Calculated properties

TaNb3C2Se4 (Cm, #8) by r2SCAN+D3(BJ)+SOC (remark: doubtful: it includes the strain energy of another functional's geometry) -> mixing energy relative to Nb2CSe2 and Ta2CSe2 in the R-3m structure -2.356 meV/atom
TaNbCSe2 (C2/m, #12) by DFT (LDA) (remark: doubtful: it includes the strain energy of another functional's geometry) -> mixing energy relative to Nb2CSe2 and Ta2CSe2 in the R-3m structure -2.169 meV/atom